At the rev-vdW-DF2 level, SnPbO2 (Pmn21) shows a formation energy of -1.3 eV per atom.

According to PET-OMAD-S (machine-learned potential), defect chalcopyrite mercury selenogallate has a formation energy of -0.5 eV per atom.